## Ca4PdAg3 in Pmm2
DFT-r2SCAN results
ρλ figure of merit along the worst transport axis: 26.8 ×10⁻¹⁶ Ω m²